Simulation summary

Within PET-MAD-S 1.6 (machine-learned potential), InGaAlAs3 (P3m1) is found to have a lowest optical-branch frequency at the BZ center (negative for an imaginary mode) of 33.13 cm^-1.
ZrNF (F-43m) was studied in GGA-PBEsol, where its lowest optical-branch frequency at the BZ center (negative for an imaginary mode) equals 255.6 cm^-1, its ε_∞ (isotropic average) equals 6.824, its zero-frequency electronic refractive index (directional average) equals 2.612 and its double refraction (n_e − n_o) equals 0.000.
InAlO3 (R-3c, rhombohedral) was studied in SevenNet-l3i5 (machine-learned potential), where its lowest optical-branch frequency at the BZ center (negative for an imaginary mode) equals -150.9 cm^-1.
Within PET-MAD-S 1.6 (machine-learned potential), In4AsN3 (P-43m, cubic) (+2.25% [111] uniaxial strain, lateral dimensions fixed) is found to have a lowest optical-branch frequency at the BZ center (negative for an imaginary mode) of 90.80 cm^-1.
rutile germanium(IV) oxide (+1.6% uniaxial deformation along [100]) was studied in GGA-PBE, where its lowest optical-branch frequency at the BZ center (negative for an imaginary mode) equals 155.3 cm^-1.
HfZrSi2O8 (C222) (+1% uniaxial strain along [100]) was studied in PET-OMAD-S (machine-learned potential), where its lowest optical-branch frequency at the BZ center (negative for an imaginary mode) equals 104.3 cm^-1.
A two-dimensional crystal of GeAsSe (strained +3% along both in-plane axes) was studied in PET-MAD-S 1.6+D3(BJ) (machine-learned potential), where its lowest optical-branch frequency at the BZ center (negative for an imaginary mode) equals 34.19 cm^-1.
Within GGA-PBE, ordered InAs0.25Sb0.75 (P-4m2, tetragonal) (external pressure of 1 GPa) is found to have a lowest optical-branch frequency at the BZ center (negative for an imaginary mode) of 36.72 cm^-1.
Within GFN1-xTB (tight binding), hexagonal-diamond germanium (strained +2.4% in shear between [11-20] and [0001]) is found to have a lowest optical-branch frequency at the BZ center (negative for an imaginary mode) of 48.97 cm^-1.
Within GGA-PBE, sphalerite (zinc monosulfide) ((111)-plane biaxial strain: +1%) is found to have a lowest optical-branch frequency at the BZ center (negative for an imaginary mode) of 251.6 cm^-1, an ε_∞ (isotropic average) of 5.940 and a zero-frequency electronic refractive index (directional average) of 2.437. When unstrained ZnS (cubic, F-43m) is measured, the electronic permittivity is 5.13. When unstrained ZnS (β, F-43m) is measured, the refractive index is 2.36 (single crystal, at 600 nm).
Within PET-OMat-S (machine-learned potential), aluminum orthotantalate (C2/c, monoclinic) (remark: doubtful) is found to have a lowest optical-branch frequency at the BZ center (negative for an imaginary mode) of 158.9 cm^-1.
Rb2ScTa2O8 (P4/mmm) was studied in MACE-MPA-0 (machine-learned potential), where its lowest optical-branch frequency at the BZ center (negative for an imaginary mode) equals -298.8 cm^-1.
ordered Ge0.5Sn0.5O2 (P21/c, monoclinic) ((001)-plane biaxial strain: -0.8%) was studied in rigid-ion Morse (force field), where its lowest optical-branch frequency at the BZ center (negative for an imaginary mode) equals 156.5 cm^-1.
AlInGa2O6 (Cm) was studied in SevenNet-l3i5 (machine-learned potential), where its lowest optical-branch frequency at the BZ center (negative for an imaginary mode) equals 88.04 cm^-1.
BaSrZr2O6 (R3m, rhombohedral) was studied in rigid-ion Morse (force field) (remark: doubtful), where its lowest optical-branch frequency at the BZ center (negative for an imaginary mode) equals -67.93 cm^-1.
A two-dimensional crystal of elemental phosphorus (strained +1.6% along both in-plane axes) was studied in SevenNet-l3i5 (machine-learned potential), where its lowest optical-branch frequency at the BZ center (negative for an imaginary mode) equals 137.5 cm^-1.